Relaxed structures from a DFT study of N on O's site next to Nb on Zr's site in ZrO2 (P21/c)

They can include metastable forms and reference structures, such as a clean host or a free molecule. Learned potentials proposed many of the starting structures, and made any amorphous part.

A periodic cell (NNbO95Zr47), relaxed in HSE06:
144
Lattice="-4.2653 -10.3944 -5.2491 4.2653 -10.3944 5.2491 -11.1837 5.1972 5.2491" pbc="T T T"
Zr -3.363 -10.176 -3.719
O -4.935 -9.062 -2.741
O -4.484 -11.727 -2.501
O -4.479 -6.532 -2.503
O -2.604 -14.69 -1.838
O -7.766 -9.5 -1.83
O -2.591 -9.48 -1.844
O -2.606 -4.299 -1.832
Zr -6.06 -10.609 -1.525
Zr -6.05 -5.417 -1.529
Zr -3.81 -13.212 -1.101
Zr -8.971 -7.99 -1.084
Zr -3.809 -8.014 -1.097
O -2.104 -17.292 -0.789
O -7.256 -12.101 -0.789
O -2.106 -12.087 -0.778
O -12.39 -6.898 -0.786
O -7.231 -6.914 -0.798
O -2.106 -6.892 -0.784
O -0.222 -9.123 -0.151
O -0.229 -19.525 -0.12
O -5.38 -14.327 -0.125
O -0.23 -14.326 -0.117
O -10.525 -9.131 -0.116
O -5.384 -9.121 -0.115
O -10.531 -3.876 -0.126
O -5.387 -3.934 -0.117
O -0.231 -3.928 -0.123
O -4.927 -11.654 0.122
O -4.918 -6.46 0.125
N -10.011 -6.359 0.187
O -3.05 -13.892 0.784
O -8.191 -8.693 0.799
O -3.04 -8.704 0.783
O -8.238 -3.589 0.799
O -13.345 -3.497 0.788
O -3.053 -3.498 0.792
Zr -1.342 -17.972 1.098
Zr -6.495 -12.773 1.095
Zr -1.345 -12.776 1.105
Zr -6.502 -7.575 1.091
Zr -1.335 -7.573 1.093
Zr -11.604 -7.544 1.105
Zr -11.639 -2.379 1.089
Zr -6.495 -2.389 1.11
Zr -1.342 -2.378 1.101
Nb -9.426 -5.014 1.449
Zr -4.25 -15.375 1.52
Zr 0.901 -15.373 1.528
Zr -9.402 -10.172 1.53
Zr -4.251 -10.172 1.526
Zr 0.902 -10.177 1.525
Zr -4.253 -4.98 1.525
Zr 0.909 -4.968 1.518
Zr -4.253 0.224 1.533
O -2.542 -16.487 1.832
O -7.695 -11.291 1.836
O -7.76 -6.055 1.806
O -2.554 -6.105 1.839
O -7.711 -0.932 1.846
O -2.549 -0.897 1.839
O -2.556 -11.306 1.854
O -12.854 -6.107 1.855
O -10.92 -3.928 2.424
O -5.817 -14.257 2.5
O -0.671 -14.258 2.508
O -5.819 -9.059 2.502
O -0.672 -9.067 2.494
O -10.961 -9.046 2.514
O -5.834 -3.867 2.503
O -0.672 -3.864 2.501
O -5.832 1.33 2.504
O -5.359 -16.93 2.734
O -10.512 -11.726 2.748
O -5.366 -11.731 2.744
O -5.413 -6.529 2.735
O -0.218 -6.536 2.743
O -10.526 -1.366 2.743
O -5.371 -1.342 2.745
O -0.22 -11.729 2.757
O -10.486 -6.503 2.764
O -8.64 -14.695 3.422
O -3.487 -14.689 3.406
O -8.638 -9.498 3.417
O -3.494 -9.499 3.417
O 1.661 -9.496 3.409
O -8.669 -4.335 3.393
O -3.5 -4.307 3.413
O -8.637 0.887 3.41
Zr -6.91 -15.81 3.747
Zr -12.083 -10.612 3.725
Zr -6.935 -10.611 3.723
Zr -1.793 -10.621 3.731
Zr -12.083 -5.424 3.724
Zr -6.957 -5.406 3.724
Zr -1.785 -5.421 3.72
Zr -12.081 -0.221 3.724
Zr -6.93 -0.219 3.728
Zr -4.702 -13.213 4.131
Zr -4.703 -8.011 4.15
Zr 0.456 -8.018 4.147
Zr -9.823 -2.834 4.133
Zr -9.84 -13.217 4.15
Zr 0.456 -13.215 4.155
Zr -9.839 -8.015 4.156
Zr -4.696 -2.824 4.154
Zr -9.827 2.376 4.161
O -8.136 -12.091 4.463
O -3.001 -12.112 4.488
O 2.157 -12.091 4.467
O -8.128 -6.907 4.457
O -2.998 -6.896 4.461
O -8.131 -1.714 4.459
O -6.266 -9.126 5.127
O -1.113 -9.134 5.124
O -6.27 -3.937 5.125
O -10.957 -11.658 5.372
O -0.674 -11.667 5.384
O -5.8 -11.65 5.367
O -10.96 -6.463 5.38
O -5.804 -6.463 5.375
O -0.662 -6.464 5.364
O -10.952 -1.261 5.367
O -5.807 -1.266 5.373
O -10.956 3.933 5.374
O -9.081 -8.692 6.041
O -3.933 -8.705 6.032
O 1.215 -8.693 6.037
O -9.078 -3.505 6.029
O -3.936 -3.499 6.039
O -9.073 1.696 6.029
Zr -2.231 -7.576 6.349
Zr -7.371 -7.579 6.352
Zr -7.375 -2.382 6.352
Zr -5.134 -10.177 6.772
Zr -5.127 -4.986 6.786
O -8.579 -11.288 7.086
O -8.579 -6.099 7.087
O -3.429 -6.105 7.095
O -8.576 -0.9 7.086
O -6.698 -9.07 7.752
O -6.704 -3.865 7.754
O -6.25 -6.536 8
Zr -7.817 -5.42 8.975

A periodic cell (NNbO95Zr47, charge -1, net moment 1 μB), relaxed in HSE06:
144
Lattice="-4.2653 -10.3944 -5.2491 4.2653 -10.3944 5.2491 -11.1837 5.1972 5.2491" pbc="T T T"
Zr -3.351 -10.184 -3.726
O -4.931 -9.062 -2.749
O -4.48 -11.727 -2.501
O -4.478 -6.533 -2.5
O -2.615 -14.698 -1.832
O -7.765 -9.504 -1.833
O -2.604 -9.506 -1.838
O -2.605 -4.3 -1.829
Zr -6.069 -10.602 -1.527
Zr -6.053 -5.422 -1.525
Zr -3.813 -13.208 -1.097
Zr -9.012 -7.967 -1.058
Zr -3.804 -8.021 -1.102
O -2.102 -17.297 -0.786
O -7.252 -12.103 -0.787
O -2.11 -12.092 -0.781
O -12.452 -6.885 -0.776
O -7.244 -6.903 -0.795
O -2.098 -6.902 -0.791
O -0.226 -19.529 -0.12
O -5.379 -14.328 -0.123
O -0.235 -14.325 -0.112
O -10.547 -9.164 -0.108
O -5.37 -9.13 -0.124
O -0.227 -9.132 -0.122
O -10.54 -3.886 -0.13
O -5.379 -3.936 -0.119
O -0.222 -3.929 -0.115
O -4.927 -11.658 0.128
N -10.131 -6.48 0.117
O -4.915 -6.463 0.122
O -3.05 -13.885 0.789
O -8.182 -8.708 0.785
O -3.042 -8.695 0.787
O -13.35 -3.49 0.795
O -8.197 -3.503 0.776
O -3.05 -3.497 0.792
Zr -1.341 -17.97 1.1
Zr -6.5 -12.766 1.106
Zr -1.347 -12.774 1.103
Zr -6.497 -7.575 1.094
Zr -1.334 -7.573 1.096
Nb -11.607 -7.534 1.057
Zr -11.633 -2.38 1.1
Zr -6.503 -2.384 1.099
Zr -1.343 -2.378 1.105
Zr -4.256 -15.372 1.524
Zr 0.9 -15.371 1.53
Zr -4.251 -10.172 1.526
Zr 0.898 -10.174 1.527
Zr -9.429 -10.145 1.523
Zr -9.429 -5.015 1.493
Zr -4.254 -4.98 1.529
Zr 0.923 -4.966 1.52
Zr -4.255 0.231 1.547
O -2.536 -16.48 1.829
O -7.709 -11.292 1.839
O -2.546 -11.291 1.841
O -12.811 -6.096 1.83
O -7.677 -6.088 1.833
O -2.543 -6.095 1.832
O -7.698 -0.903 1.834
O -2.548 -0.897 1.835
O -5.814 -14.25 2.502
O -0.668 -14.255 2.508
O -11.013 -9.061 2.513
O -5.819 -9.057 2.501
O -0.671 -9.06 2.504
O -10.977 -3.866 2.501
O -5.819 -3.862 2.507
O -0.669 -3.861 2.501
O -5.837 1.343 2.514
O -5.35 -16.917 2.707
O -10.516 -11.728 2.749
O -5.37 -11.72 2.747
O -5.356 -6.53 2.749
O -0.214 -6.535 2.742
O -10.512 -1.339 2.743
O -0.217 -11.727 2.752
O -10.497 -6.526 2.763
O -5.369 -1.335 2.752
O -8.656 -14.694 3.425
O -3.486 -14.692 3.408
O -8.651 -9.485 3.406
O -3.488 -9.491 3.411
O 1.658 -9.501 3.416
O -8.641 -4.306 3.427
O -3.488 -4.3 3.412
O -8.641 0.894 3.398
Zr -12.081 -10.606 3.722
Zr -6.945 -10.611 3.717
Zr -1.783 -10.611 3.731
Zr -12.076 -5.43 3.719
Zr -6.945 -5.417 3.722
Zr -1.779 -5.416 3.718
Zr -12.078 -0.22 3.723
Zr -6.935 -0.223 3.729
Zr -6.914 -15.826 3.754
Zr -9.841 -13.215 4.15
Zr -4.693 -13.212 4.15
Zr -9.858 -8.013 4.142
Zr -4.695 -8.011 4.149
Zr -9.838 -2.832 4.143
Zr 0.454 -13.212 4.157
Zr 0.46 -8.013 4.152
Zr -4.697 -2.821 4.156
Zr -9.831 2.371 4.16
O -8.145 -12.082 4.467
O -2.987 -12.09 4.46
O 2.162 -12.098 4.463
O -8.139 -6.903 4.462
O -2.988 -6.891 4.462
O -8.139 -1.703 4.464
O -6.269 -9.124 5.122
O -1.113 -9.127 5.133
O -6.262 -3.937 5.132
O -10.959 -11.654 5.375
O -0.659 -11.659 5.377
O -5.807 -11.646 5.367
O -10.96 -6.464 5.377
O -5.808 -6.465 5.375
O -0.654 -6.46 5.357
O -10.953 -1.26 5.368
O -5.805 -1.276 5.377
O -10.96 3.928 5.38
O -9.086 -8.695 6.038
O -3.932 -8.698 6.029
O 1.217 -8.691 6.04
O -9.085 -3.499 6.041
O -3.93 -3.506 6.041
O -9.02 1.654 6.012
Zr -7.379 -7.578 6.347
Zr -2.226 -7.571 6.349
Zr -7.374 -2.383 6.351
Zr -5.135 -10.172 6.77
Zr -5.129 -4.984 6.79
O -8.578 -11.289 7.09
O -8.585 -6.098 7.087
O -3.442 -6.117 7.101
O -8.585 -0.918 7.098
O -6.709 -9.067 7.748
O -6.714 -3.866 7.753
O -6.259 -6.537 7.998
Zr -7.817 -5.421 8.975

A periodic cell (NNbO95Zr47, charge -2, net moment 2 μB), relaxed in HSE06:
144
Lattice="-4.2653 -10.3944 -5.2491 4.2653 -10.3944 5.2491 -11.1837 5.1972 5.2491" pbc="T T T"
Zr -3.365 -10.174 -3.719
O -4.942 -9.054 -2.746
O -4.491 -11.727 -2.499
O -4.468 -6.531 -2.501
O -2.61 -14.7 -1.831
O -7.771 -9.514 -1.834
O -2.619 -9.496 -1.822
O -2.61 -4.301 -1.825
Zr -6.08 -10.598 -1.528
Zr -6.052 -5.421 -1.533
Zr -3.809 -13.208 -1.099
Zr -3.812 -8.013 -1.095
Zr -9.036 -7.924 -1.072
O -2.094 -17.303 -0.806
O -7.25 -12.106 -0.789
O -2.107 -12.091 -0.783
O -12.467 -6.91 -0.779
O -7.214 -6.918 -0.811
O -2.098 -6.901 -0.79
O -0.233 -19.524 -0.124
O -5.377 -14.328 -0.127
O -0.233 -14.319 -0.125
O -10.545 -9.172 -0.111
O -5.369 -9.134 -0.12
O -0.231 -9.128 -0.11
O -5.375 -3.939 -0.124
O -0.256 -3.936 -0.114
O -10.552 -3.846 -0.081
O -4.923 -11.659 0.13
N -10.044 -6.474 0.103
O -4.908 -6.462 0.127
O -3.045 -13.876 0.781
O -8.181 -8.712 0.79
O -3.046 -8.688 0.797
O -13.369 -3.469 0.812
O -8.173 -3.527 0.761
O -3.057 -3.49 0.798
Zr -1.337 -17.965 1.092
Zr -6.487 -12.772 1.108
Zr -1.347 -12.773 1.101
Zr -6.505 -7.574 1.091
Zr -1.335 -7.574 1.095
Zr -11.613 -7.522 1.054
Zr -11.627 -2.39 1.1
Zr -6.506 -2.385 1.091
Zr -1.342 -2.38 1.101
Zr -4.258 -15.376 1.523
Zr 0.905 -15.371 1.526
Zr -9.402 -10.163 1.519
Zr -4.254 -10.174 1.53
Zr 0.895 -10.175 1.533
Zr -9.439 -5.011 1.471
Zr -4.256 -4.98 1.529
Zr 0.906 -4.97 1.515
Zr -4.256 0.236 1.554
O -2.508 -16.46 1.803
O -7.696 -11.299 1.843
O -2.542 -11.283 1.839
O -7.674 -6.09 1.836
O -2.54 -6.09 1.83
O -7.699 -0.91 1.832
O -2.55 -0.893 1.827
O -12.865 -6.086 1.859
O -5.803 -14.233 2.493
O -0.66 -14.249 2.501
O -10.959 -9.056 2.508
O -5.817 -9.055 2.503
O -0.674 -9.059 2.509
O -10.992 -3.869 2.523
O -5.818 -3.863 2.506
O -0.671 -3.863 2.505
O -5.857 1.332 2.512
O -5.257 -16.934 2.638
O -10.511 -11.735 2.746
O -0.214 -6.539 2.732
O -10.51 -1.345 2.744
O -5.363 -11.718 2.752
O -0.219 -11.725 2.757
O -10.524 -6.52 2.775
O -5.353 -6.528 2.752
O -5.367 -1.339 2.751
O -8.644 -14.685 3.424
O -3.465 -14.688 3.39
O -8.635 -9.488 3.413
O -3.49 -9.493 3.417
O 1.654 -9.506 3.42
O -8.639 -4.303 3.427
O -3.488 -4.304 3.414
O -8.653 0.866 3.413
Nb -6.864 -15.829 3.71
Zr -12.075 -10.61 3.715
Zr -6.933 -10.613 3.728
Zr -1.792 -10.619 3.737
Zr -12.087 -5.413 3.725
Zr -6.944 -5.413 3.72
Zr -1.777 -5.418 3.716
Zr -12.077 -0.215 3.721
Zr -6.931 -0.222 3.728
Zr -9.822 -13.23 4.148
Zr -9.85 -8.014 4.143
Zr -9.835 -2.833 4.144
Zr -4.715 -13.249 4.153
Zr 0.453 -13.211 4.156
Zr -4.695 -8.008 4.155
Zr 0.455 -8.013 4.15
Zr -4.695 -2.824 4.157
Zr -9.816 2.387 4.167
O -8.142 -12.074 4.472
O -2.994 -12.096 4.457
O 2.157 -12.098 4.459
O -8.137 -6.898 4.463
O -2.986 -6.895 4.459
O -8.129 -1.715 4.463
O -6.27 -9.117 5.124
O -1.112 -9.13 5.133
O -6.258 -3.937 5.134
O -0.646 -6.456 5.326
O -0.663 -11.66 5.378
O -10.961 -11.643 5.371
O -5.802 -11.635 5.369
O -10.961 -6.459 5.383
O -5.803 -6.464 5.378
O -10.95 -1.264 5.364
O -5.796 -1.282 5.376
O -10.977 3.938 5.38
O -9.087 -8.687 6.039
O -3.934 -8.698 6.035
O 1.214 -8.68 6.04
O -9.087 -3.496 6.049
O -3.921 -3.508 6.037
O -9.093 1.677 6.034
Zr -7.373 -7.574 6.35
Zr -2.216 -7.567 6.356
Zr -7.369 -2.386 6.352
Zr -5.133 -10.171 6.773
Zr -5.109 -4.986 6.81
O -8.576 -11.274 7.088
O -8.589 -6.098 7.087
O -3.42 -6.119 7.095
O -8.572 -0.9 7.082
O -6.711 -9.066 7.743
O -6.715 -3.87 7.751
O -6.265 -6.533 7.993
Zr -7.816 -5.419 8.975

A periodic cell (NNbO95Zr47), relaxed in DD-r2SCAN (20.6% exact exchange):
144
Lattice="-4.2734 -10.3983 -5.2344 4.2734 -10.3983 5.2344 -11.1317 5.1992 5.2344" pbc="T T T"
Zr -3.369 -10.183 -3.709
O -4.938 -9.061 -2.728
O -4.472 -11.732 -2.501
O -4.467 -6.535 -2.503
O -2.619 -14.717 -1.814
O -7.767 -9.526 -1.805
O -2.607 -9.506 -1.819
O -2.622 -4.323 -1.806
Zr -6.046 -10.606 -1.521
Zr -6.036 -5.412 -1.525
Zr -3.803 -13.21 -1.099
Zr -8.949 -7.987 -1.082
Zr -3.802 -8.01 -1.095
O -2.082 -17.321 -0.808
O -7.219 -12.128 -0.809
O -2.084 -12.114 -0.797
O -12.339 -6.923 -0.806
O -7.196 -6.938 -0.816
O -2.084 -6.917 -0.804
O -0.235 -19.533 -0.113
O -5.371 -14.333 -0.12
O -0.235 -14.333 -0.111
O -10.5 -9.135 -0.11
O -5.375 -9.125 -0.109
O -0.228 -9.127 -0.144
O -10.506 -3.878 -0.119
O -5.378 -3.937 -0.111
O -0.237 -3.931 -0.117
O -4.903 -11.655 0.114
O -4.896 -6.459 0.118
N -9.974 -6.358 0.18
O -3.053 -13.872 0.8
O -8.178 -8.673 0.816
O -3.044 -8.681 0.801
O -8.223 -3.568 0.815
O -13.32 -3.474 0.807
O -3.057 -3.473 0.811
Zr -1.331 -17.982 1.095
Zr -6.469 -12.782 1.092
Zr -1.333 -12.785 1.101
Zr -11.566 -7.551 1.101
Zr -6.476 -7.583 1.088
Zr -1.324 -7.58 1.089
Zr -11.599 -2.384 1.087
Zr -6.471 -2.394 1.106
Zr -1.331 -2.383 1.097
Nb -9.392 -5.021 1.446
Zr -4.232 -15.384 1.514
Zr 0.904 -15.383 1.523
Zr -9.369 -10.18 1.524
Zr -4.233 -10.179 1.521
Zr 0.905 -10.184 1.52
Zr -4.235 -4.985 1.521
Zr 0.912 -4.974 1.513
Zr -4.235 0.22 1.528
O -2.509 -16.468 1.805
O -7.647 -11.27 1.809
O -2.523 -11.285 1.828
O -12.793 -6.086 1.83
O -2.52 -6.081 1.812
O -7.716 -6.036 1.783
O -7.665 -0.908 1.821
O -2.516 -0.872 1.812
O -10.886 -3.926 2.425
O -5.797 -14.259 2.499
O -0.665 -14.26 2.506
O -5.799 -9.058 2.5
O -0.667 -9.067 2.493
O -10.926 -9.045 2.512
O -5.813 -3.865 2.502
O -0.666 -3.862 2.5
O -5.812 1.334 2.502
O -5.324 -16.937 2.718
O -10.463 -11.731 2.733
O -5.332 -11.736 2.729
O -0.199 -11.734 2.741
O -10.435 -6.504 2.749
O -5.378 -6.532 2.721
O -0.197 -6.538 2.728
O -10.476 -1.366 2.728
O -5.337 -1.344 2.731
O -8.618 -14.723 3.433
O -3.478 -14.715 3.413
O -8.617 -9.525 3.428
O -3.487 -9.525 3.427
O 1.654 -9.522 3.42
O -8.646 -4.358 3.404
O -3.492 -4.331 3.424
O -8.615 0.865 3.421
Zr -6.874 -15.809 3.735
Zr -12.031 -10.609 3.714
Zr -6.898 -10.609 3.712
Zr -1.77 -10.618 3.72
Zr -12.031 -5.419 3.713
Zr -6.92 -5.401 3.715
Zr -1.762 -5.416 3.709
Zr -12.03 -0.214 3.713
Zr -6.893 -0.213 3.718
Zr -9.796 -13.215 4.138
Zr -4.672 -13.212 4.119
Zr 0.47 -13.213 4.143
Zr -9.794 -8.011 4.143
Zr -4.673 -8.008 4.137
Zr 0.471 -8.014 4.134
Zr -9.78 -2.828 4.121
Zr -4.667 -2.818 4.141
Zr -9.783 2.384 4.148
O -8.077 -12.118 4.429
O 2.186 -12.119 4.433
O -8.069 -6.932 4.424
O -2.953 -6.922 4.427
O -8.072 -1.737 4.425
O -2.958 -12.136 4.456
O -6.234 -9.131 5.118
O -1.096 -9.138 5.115
O -6.238 -3.939 5.118
O -5.754 -11.651 5.346
O -0.63 -6.462 5.342
O -10.89 -1.259 5.345
O -10.896 -11.659 5.35
O -0.642 -11.668 5.362
O -10.899 -6.462 5.357
O -5.758 -6.462 5.353
O -5.761 -1.263 5.351
O -10.895 3.938 5.351
O -9.048 -8.669 6.044
O -3.914 -8.684 6.035
O 1.219 -8.671 6.04
O -9.046 -3.48 6.033
O -3.917 -3.474 6.042
O -9.039 1.721 6.031
Zr -7.323 -7.586 6.334
Zr -2.197 -7.582 6.33
Zr -7.327 -2.386 6.334
Zr -5.094 -10.184 6.753
Zr -5.086 -4.991 6.766
O -8.507 -11.266 7.044
O -8.509 -6.075 7.046
O -8.505 -0.875 7.045
O -3.373 -6.081 7.052
O -6.656 -9.069 7.736
O -6.661 -3.862 7.739
O -6.192 -6.539 7.971
Zr -7.757 -5.415 8.949

A periodic cell (NNbO95Zr47, charge -1, net moment 1 μB), relaxed in DD-r2SCAN (20.6% exact exchange):
144
Lattice="-4.2734 -10.3983 -5.2344 4.2734 -10.3983 5.2344 -11.1317 5.1992 5.2344" pbc="T T T"
Zr -3.356 -10.192 -3.715
O -4.934 -9.063 -2.735
O -4.469 -11.734 -2.5
O -4.466 -6.538 -2.5
O -2.629 -14.725 -1.808
O -7.766 -9.532 -1.808
O -2.619 -9.532 -1.813
O -2.621 -4.325 -1.803
Zr -6.054 -10.601 -1.522
Zr -6.039 -5.419 -1.521
Zr -3.806 -13.207 -1.094
Zr -8.987 -7.967 -1.058
Zr -3.798 -8.018 -1.099
O -2.08 -17.327 -0.805
O -7.216 -12.131 -0.807
O -2.09 -12.119 -0.797
O -12.406 -6.905 -0.797
O -7.207 -6.93 -0.814
O -2.076 -6.928 -0.81
O -0.233 -19.538 -0.114
O -5.37 -14.335 -0.118
O -0.241 -14.332 -0.106
O -10.521 -9.169 -0.104
O -5.361 -9.135 -0.117
O -0.234 -9.137 -0.115
O -10.515 -3.888 -0.125
O -5.37 -3.939 -0.113
O -0.229 -3.933 -0.108
O -4.904 -11.66 0.12
N -10.095 -6.478 0.112
O -4.892 -6.463 0.115
O -3.054 -13.866 0.808
O -8.168 -8.691 0.802
O -3.046 -8.674 0.805
O -13.324 -3.469 0.813
O -8.186 -3.48 0.795
O -3.055 -3.473 0.81
Nb -11.568 -7.539 1.05
Zr -1.33 -17.982 1.097
Zr -6.474 -12.777 1.101
Zr -1.336 -12.783 1.101
Zr -6.472 -7.583 1.091
Zr -1.323 -7.581 1.093
Zr -11.594 -2.385 1.096
Zr -6.477 -2.39 1.096
Zr -1.333 -2.383 1.101
Zr -4.237 -15.383 1.519
Zr 0.903 -15.382 1.525
Zr -9.395 -10.157 1.518
Zr -4.233 -10.181 1.521
Zr 0.901 -10.183 1.522
Zr -9.395 -5.02 1.49
Zr -4.236 -4.987 1.524
Zr 0.926 -4.973 1.515
Zr -4.237 0.226 1.541
O -2.503 -16.463 1.803
O -7.662 -11.276 1.815
O -2.513 -11.27 1.816
O -12.755 -6.078 1.81
O -7.63 -6.067 1.808
O -2.51 -6.072 1.805
O -7.65 -0.878 1.807
O -2.515 -0.872 1.808
O -5.794 -14.254 2.499
O -0.663 -14.258 2.508
O -10.974 -9.061 2.51
O -5.799 -9.059 2.5
O -0.665 -9.061 2.503
O -10.943 -3.865 2.5
O -5.799 -3.861 2.506
O -0.663 -3.86 2.499
O -5.817 1.346 2.511
O -5.316 -16.927 2.693
O -10.466 -11.734 2.734
O -5.335 -11.727 2.733
O -0.197 -11.734 2.738
O -5.322 -6.535 2.734
O -0.194 -6.539 2.727
O -10.463 -1.341 2.729
O -5.335 -1.337 2.738
O -10.45 -6.529 2.751
O -8.632 -14.719 3.432
O -3.479 -14.721 3.418
O -8.629 -9.513 3.417
O -3.481 -9.519 3.422
O 1.65 -9.528 3.427
O -8.619 -4.331 3.439
O -3.481 -4.325 3.422
O -8.618 0.872 3.406
Zr -6.877 -15.825 3.742
Zr -12.03 -10.604 3.711
Zr -6.908 -10.61 3.707
Zr -1.761 -10.61 3.72
Zr -12.025 -5.427 3.709
Zr -6.909 -5.414 3.712
Zr -1.757 -5.413 3.706
Zr -12.027 -0.214 3.713
Zr -6.898 -0.216 3.718
Zr -9.797 -13.214 4.138
Zr -4.664 -13.212 4.137
Zr 0.468 -13.212 4.145
Zr -9.815 -8.011 4.129
Zr -4.666 -8.009 4.137
Zr 0.475 -8.01 4.139
Zr -9.795 -2.826 4.131
Zr -4.667 -2.817 4.143
Zr -9.79 2.377 4.147
O -8.088 -12.108 4.435
O -2.942 -12.119 4.426
O 2.191 -12.126 4.429
O -8.081 -6.93 4.428
O -2.944 -6.918 4.427
O -8.081 -1.725 4.431
O -6.237 -9.13 5.114
O -1.096 -9.133 5.123
O -6.231 -3.94 5.123
O -5.761 -11.648 5.345
O -0.622 -6.459 5.335
O -10.892 -1.258 5.346
O -10.898 -11.656 5.353
O -0.627 -11.66 5.356
O -10.9 -6.464 5.357
O -5.762 -6.465 5.353
O -5.759 -1.275 5.355
O -10.9 3.931 5.358
O -9.054 -8.674 6.041
O -3.913 -8.677 6.031
O 1.22 -8.67 6.043
O -9.052 -3.476 6.044
O -3.911 -3.484 6.041
O -8.984 1.673 6.009
Zr -7.332 -7.586 6.328
Zr -2.193 -7.579 6.33
Zr -7.326 -2.389 6.333
Zr -5.094 -10.18 6.75
Zr -5.089 -4.991 6.769
O -8.509 -11.269 7.05
O -8.515 -6.075 7.046
O -3.386 -6.094 7.058
O -8.515 -0.896 7.059
O -6.667 -9.068 7.732
O -6.671 -3.865 7.737
O -6.203 -6.541 7.968
Zr -7.758 -5.417 8.95

A periodic cell (NNbO95Zr47, charge -2, net moment 2 μB), relaxed in DD-r2SCAN (20.6% exact exchange):
144
Lattice="-4.2734 -10.3983 -5.2344 4.2734 -10.3983 5.2344 -11.1317 5.1992 5.2344" pbc="T T T"
Zr -3.37 -10.184 -3.71
O -4.945 -9.056 -2.733
O -4.479 -11.735 -2.499
O -4.456 -6.537 -2.502
O -2.625 -14.731 -1.806
O -7.771 -9.542 -1.81
O -2.635 -9.525 -1.797
O -2.626 -4.329 -1.799
Zr -6.064 -10.598 -1.524
Zr -6.037 -5.419 -1.529
Zr -3.802 -13.209 -1.097
Zr -3.805 -8.012 -1.094
Zr -9.007 -7.928 -1.072
O -2.072 -17.335 -0.826
O -7.213 -12.135 -0.811
O -2.086 -12.121 -0.8
O -12.42 -6.939 -0.797
O -7.178 -6.946 -0.831
O -2.075 -6.929 -0.81
O -0.239 -19.534 -0.118
O -5.367 -14.336 -0.123
O -0.239 -14.327 -0.119
O -10.518 -9.178 -0.107
O -5.359 -9.141 -0.114
O -0.237 -9.135 -0.106
O -5.365 -3.943 -0.118
O -0.263 -3.942 -0.109
O -10.52 -3.848 -0.079
O -4.899 -11.662 0.122
N -10.009 -6.475 0.099
O -4.884 -6.463 0.119
O -3.05 -13.858 0.799
O -8.165 -8.696 0.806
O -3.05 -8.667 0.814
O -13.342 -3.451 0.828
O -8.16 -3.504 0.78
O -3.061 -3.466 0.816
Zr -1.326 -17.977 1.089
Zr -6.46 -12.782 1.103
Zr -1.336 -12.784 1.098
Zr -6.478 -7.583 1.088
Zr -1.324 -7.583 1.091
Zr -11.573 -7.531 1.051
Zr -11.588 -2.397 1.096
Zr -6.478 -2.392 1.088
Zr -1.332 -2.386 1.097
Zr -4.239 -15.387 1.517
Zr 0.908 -15.383 1.521
Zr -9.369 -10.174 1.513
Zr -4.236 -10.183 1.525
Zr 0.898 -10.185 1.527
Zr -9.404 -5.019 1.467
Zr -4.237 -4.988 1.523
Zr 0.909 -4.978 1.51
Zr -4.237 0.229 1.546
O -2.476 -16.443 1.778
O -7.649 -11.282 1.817
O -2.509 -11.264 1.812
O -12.806 -6.07 1.836
O -7.626 -6.07 1.811
O -2.506 -6.067 1.801
O -7.65 -0.886 1.806
O -2.515 -0.868 1.799
O -0.655 -14.253 2.5
O -5.776 -14.233 2.489
O -10.924 -9.058 2.505
O -5.797 -9.056 2.502
O -0.668 -9.061 2.506
O -10.956 -3.869 2.519
O -5.797 -3.863 2.505
O -0.665 -3.863 2.503
O -5.835 1.334 2.509
O -5.225 -16.95 2.625
O -10.462 -11.742 2.73
O -5.327 -11.722 2.738
O -0.199 -11.732 2.742
O -5.318 -6.533 2.736
O -0.194 -6.545 2.717
O -10.462 -1.35 2.728
O -5.331 -1.342 2.736
O -10.476 -6.525 2.763
O -8.626 -14.707 3.428
O -3.456 -14.717 3.401
O -8.614 -9.516 3.423
O -3.482 -9.52 3.426
O 1.646 -9.535 3.431
O -8.618 -4.33 3.44
O -3.48 -4.33 3.423
O -8.632 0.84 3.424
Nb -6.832 -15.829 3.698
Zr -12.024 -10.609 3.704
Zr -6.896 -10.613 3.717
Zr -1.768 -10.617 3.725
Zr -12.035 -5.412 3.715
Zr -6.907 -5.411 3.71
Zr -1.755 -5.416 3.705
Zr -12.026 -0.212 3.709
Zr -6.894 -0.217 3.717
Zr -9.781 -13.229 4.135
Zr -4.683 -13.245 4.14
Zr 0.468 -13.212 4.143
Zr -9.806 -8.012 4.131
Zr -4.665 -8.007 4.142
Zr 0.471 -8.011 4.137
Zr -9.792 -2.83 4.131
Zr -4.664 -2.821 4.144
Zr -9.775 2.39 4.153
O -8.085 -12.102 4.439
O -2.947 -12.122 4.424
O 2.187 -12.129 4.424
O -8.078 -6.926 4.429
O -2.941 -6.923 4.423
O -8.071 -1.741 4.428
O -6.238 -9.124 5.115
O -1.094 -9.136 5.123
O -6.226 -3.942 5.125
O -10.901 -11.646 5.349
O -5.755 -11.638 5.347
O -0.615 -6.456 5.305
O -10.889 -1.263 5.341
O -0.629 -11.662 5.355
O -10.901 -6.46 5.362
O -5.758 -6.465 5.355
O -5.75 -1.282 5.354
O -10.917 3.941 5.357
O -9.055 -8.666 6.043
O -3.913 -8.68 6.037
O 1.218 -8.659 6.043
O -3.9 -3.487 6.037
O -9.062 1.701 6.037
O -9.056 -3.472 6.053
Zr -7.325 -7.583 6.331
Zr -2.182 -7.575 6.336
Zr -7.322 -2.392 6.333
Zr -5.092 -10.181 6.753
Zr -5.07 -4.993 6.789
O -8.506 -11.255 7.046
O -8.519 -6.076 7.045
O -8.502 -0.877 7.041
O -3.37 -6.102 7.05
O -6.668 -9.068 7.726
O -6.676 -3.869 7.735
O -6.209 -6.538 7.964
Zr -7.757 -5.416 8.949
